According to HISS, Rh<sub>2</sub>CuAl<sub>8</sub> (C2/m) has an average DOS within approximately ±0.4 eV of the Fermi level of 0.234 states/eV per atom.

According to PBEsol, the (11-20) surface of Fe3Ni5 (R3m) (4.9 Å film) has an average DOS within approximately ±0.2 eV of the Fermi level of 1.414 states/eV per atom, an electron spin polarization in an energy window around E<sub>F</sub> of -70.24 % and a largest on-site spin moment of 2.956 Bohr magnetons.

According to MACE-MPA-0 (machine-learned potential), a nitrogen substitutional on oxygen (N<sub>O</sub>) in Hf<sub>6</sub>O (C2/m) (1 in 4) has an energy of substitution of 1.9 eV.

At the r2SCAN level, the (110) surface of MnPd3Ga2 (P4/mmm) (4.4 Å film) shows a mean nearest-neighbor separation of 2.631 Å, a slab thickness between the outermost nuclei of 2.489 Å and a min. internuclear distance of 2.616 Å.

According to SOGGA, a neutral Cu-on-Pd antisite (5-fold site) in La2Pd3CuAl4 (P-4m2) (30-atom cell, from the pure elements) (remark: doubtful: it includes the strain energy of another functional's geometry) has an E<sub>form</sub> of 1.2 eV.

At the PBEsol level, a (100)-oriented surface of argutite (germanium(IV) oxide) (4.4 Å film) shows an electron affinity (EA) of 5.9 eV.

At the HSE06 level, an isolated sheet of InSiS<sub>3</sub> shows an ionization potential (IP) of 6.7 eV.

At the r2SCAN level, a neutral nitrogen monovacancy (V<sub>N</sub>) in Y<sub>2</sub>PtN<sub>2</sub> (I4/mmm) (25-atom cell) shows an average DOS within approximately ±0.4 eV of the Fermi level of 0.163 states/eV per atom.

At the PET-OMat-S (machine-learned potential) level, Fe<sub>4</sub>Co<sub>3</sub>Pd (I4/mmm) shows a Hill-averaged shear modulus G<sub>H</sub> of 58.45 GPa, a VRH-averaged elastic modulus E of 157.6 GPa, a second-order elastic constant C<sub>11</sub> of 258.3 GPa, a second-order elastic constant C<sub>12</sub> of 89.59 GPa, a second-order elastic constant C<sub>13</sub> of 162.2 GPa and a second-order elastic constant C<sub>33</sub> of 218.3 GPa.

At the r2SCAN level, a neutral N vacancy (site 1 of 5) in In8N5As3 (P3m1) (48-atom cell) shows a mean outward displacement of first-shell atoms from the defect site of -0.104 Å and a maximum host-atom displacement of 0.813 Å.

At the r2SCAN level, a neutral Rh-on-Y antisite in YScRhNi (F-43m) (32-atom cell, from the pure elements) shows an E<sub>form</sub> of 1.3 eV.

At the rVV10 level, a sheet of Sn2Ge2S3Se5 (Pm) (1 layer) (remark: doubtful: the gap is so narrow that the bands may be inverted) shows a harmonic mean of the directional hole effective masses of 0.352 m_0.